DFT results

At the DFT (r2SCAN) level, CaSnS₂ [P4/mmm, tetragonal] (keeping the CaSnSe₂ lattice) shows a mean distance to the nearest neighbour of 2.989 Å and a mean distance from the S site to its 6 nearest neighbours of 2.992 Å.
At the BLYP level, CaNiCu₄ [P6̄m2, hexagonal] shows a density of states within about 0.2 eV of the Fermi level of 0.386 states/eV per atom.
At the SevenNet-l3i5 (machine-learned potential) level, In₆BiSbTe₄ [C2/m, monoclinic] shows a volume of 30.9 Å³/atom.
At the r²SCAN+SOC level, La₂MnO₂ [I4/mmm, tetragonal] (remark: not the ground state) shows a density of states within about 0.2 eV of the Fermi level of 0.554 states/eV per atom, a largest spin moment on one atom of 4.416 μB and a largest orbital moment on one atom, in size of 0.004 μB.
At the DFT (PBEsol) level, FePt₄ [I4/m, tetragonal] shows a volume of 14.5 Å³/atom.
At the hybrid DFT (HSE06) level, KAl2NbO6 [R3] shows a calculated smallest direct gap of 4.676 eV.
According to DFT-LDA, HfTaNiSi₃ [Amm2, orthorhombic] has a density of states within about 0.2 eV of the Fermi level of 0.478 states/eV per atom.
At the hybrid DFT (HSE06) level, CrNi [P4/mmm, tetragonal] shows a calculated band gap of 0.00 eV.
According to DFT (PBEsol), Fr₂TlInI₃Br [Pm, monoclinic] has a mean electronic relative permittivity of 4.165 and a long-wavelength refractive index (mean over directions) of 2.041.
At the B3LYP level, SnZrSi2O7 [C2] shows a calculated band gap of 4.70 eV.
According to DFT (PBEsol), VP4 [C2/c] (-2.4% biaxial strain in the (100) plane, other dimensions held) (remark: without LO-TO splitting) has a top optical phonon of 530 cm-1.
At the MACE-MPA-0+D3(BJ) (machine-learned potential) level, SrCaZnS₃ [C2/c, monoclinic] shows an energy of formation of -1.65 eV/atom.
At the PET-OMat-S (machine-learned potential) level, Ca₂ZnSn [P4/mmm, tetragonal] shows a bulk modulus of 34 GPa.
At the rev-vdW-DF2 level, PtN₂O₂ [R3̄m, rhombohedral] shows a volume of 13.7 Å³/atom.
According to LAK, PbCdSn₂Se₄ [Pmmm, orthorhombic] has a volume of 28.7 Å³/atom.
According to optPBE-vdW, BaLaZr2O6 [P4/mmm] has an energy of formation of -3.48 eV/atom.
According to DFT-LDA, BaZnBiH [P3m1] has a mean electron mass of 0.05 m_e.
At the HISS level, MgHfBi [P4/nmm, tetragonal] shows a density of states within about 0.2 eV of the Fermi level of 0.239 states/eV per atom.
At the hybrid DFT (HSE06) level, Pb₃Sn₃SeS₅ [Cm, monoclinic] shows a shortest distance from Pb to its first shell of neighbours of 2.786 Å and a longest distance from Pb to its first shell of neighbours of 2.791 Å.
At the DFT-LDA level, Cd4SnSe5 [Imm2] (remark: doubtful: it includes the strain energy of another functional's geometry) shows an energy of formation of -0.41 eV/atom.
According to DFT (PBEsol), Cd₄SnTe₅ [R3m, rhombohedral] (keeping the Cd₄ZnTe₅ lattice) has a calculated band gap of 0.56 eV.
According to PET-OMAD-S (machine-learned potential), Pt3RhCu2Al6 [I4mm] has a highest zone-centre vibration of the computed cell of 341.0 cm⁻¹.
At the DFT (r2SCAN) level, Sr₃VPO₈ [R3m, rhombohedral] shows a volume of 13.4 Å³/atom.
At the DFT (PBEsol) level, Ti₃AuN [Pm3̄m, cubic] ((001) in-plane biaxial strain of +1%) shows a volume of 13.8 Å³/atom.